Simulation summary

According to r²SCAN, W2GePt3 (#8) has a mean bond length between the Pt site and its 10 nearest neighbours of 2.767 Å.